With r²SCAN, we obtain for CsMgRhF6 (Imma) an energy of formation of -2.83 eV per atom.
With r²SCAN+U, we obtain for triple perovskite Sr3NiTa2O9 an energy of formation of -3.14 eV per atom.
With r²SCAN, we obtain for KRhHF6 (P1) an energy of formation of -2.05 eV per atom.
Calculations on Zr2V3Fe (P63/mmc) with r²SCAN yield an energy of formation of -0.05 eV per atom.
With r²SCAN, we obtain for KNa6Au4 (P-6m2) an energy of formation of -0.26 eV per atom.
With r²SCAN, we obtain for TaFe2B2 (P21/m) an energy of formation of -0.35 eV per atom.
Calculations on Ta4FeZn (P4/mcc) with r²SCAN yield an energy of formation of -0.02 eV per atom.
Calculations on PbLa2Br8 (C2/m) with r²SCAN+rVV10 yield an energy of formation of -1.92 eV per atom.
With r²SCAN, we obtain for Ba4Rh3NbO12 (R-3m) an energy of formation of -2.29 eV per atom.
With r²SCAN, we obtain for CaMgSn6 (P4/mmm) an energy of formation of -0.12 eV per atom.
With r²SCAN+rVV10, we obtain for AgAl5Po8 (C2) an energy of formation of -0.23 eV per atom.
Calculations on SrLaPd2In4 (Amm2) with r²SCAN yield an energy of formation of -0.73 eV per atom.
With r²SCAN+rVV10, we obtain for Rb3KTl2Br6 (C2/m) an energy of formation of -1.62 eV per atom.
Calculations on YGaSe2 (R-3m) with r²SCAN+rVV10 yield an energy of formation of -1.41 eV per atom.
With r²SCAN+rVV10, we obtain for Rb7H5S (Cmcm) an energy of formation of -0.47 eV per atom.
Calculations on Tl2(PF6)Cl (R-3m) with r²SCAN yield an energy of formation of -2.37 eV per atom.
With r²SCAN+U, we obtain for MnOF2 (P21/c) an energy of formation of -2.18 eV per atom.
With r²SCAN+rVV10, we obtain for AgPI3 (P-1) an energy of formation of -0.10 eV per atom.
With r²SCAN, we obtain for Zr6Fe2Al (Immm) an energy of formation of -0.07 eV per atom.
Calculations on KWCl6 (C2/c) with r²SCAN+U+rVV10 yield an energy of formation of -1.33 eV per atom. Experiment gives KWCl6 (phase not stated) a formation enthalpy of -996 kJ/mol (single crystal).
With r²SCAN, we obtain for Fr2EuAgF6 (Fm-3m) an energy of formation of -2.98 eV per atom.
With r²SCAN, we obtain for SrPdSn4 (Cmcm) an energy of formation of -0.43 eV per atom.
With r²SCAN, we obtain for V12AuAl3 (Pmmm) an energy of formation of -0.17 eV per atom.
Calculations on NiAsS (Pca21) with r²SCAN yield an energy of formation of -0.38 eV per atom.
Calculations on Y6InAs2Te3 (C2/m) with r²SCAN+rVV10 yield an energy of formation of -1.52 eV per atom.
Calculations on Pd7Ge2Sb (I4/mmm) with r²SCAN yield an energy of formation of -0.45 eV per atom.
With r²SCAN, we obtain for Ba2In17 (R-3m) an energy of formation of -0.20 eV per atom.
With r²SCAN, we obtain for Sr4CaMg2 (R-3m) an energy of formation of 0.03 eV per atom.
Calculations on Zr6RuAs2 (P-62m) with r²SCAN yield an energy of formation of -0.82 eV per atom.
Calculations on Co3Ir (P63/mmc) with r²SCAN yield an energy of formation of 0.02 eV per atom.
Calculations on MnRh5B2 (Immm) with r²SCAN yield an energy of formation of -0.33 eV per atom.
Calculations on Ca5PbBr12 (C2/m) with r²SCAN+rVV10 yield an energy of formation of -2.08 eV per atom.